Simulation summary

Within HSEsol, BaZn2Ga5 in Immm, #71 is found to have a density of states within about 0.4 eV of the Fermi level of 0.239 states/eV per atom.

Within TM, Ti_Hf (next to 4 C and 2 N) in Hf2NbCN2 in I4mm, #107 (substituted fraction x = 1/10) is found to have a density of states within about 0.4 eV of the Fermi level of 0.311 states/eV per atom.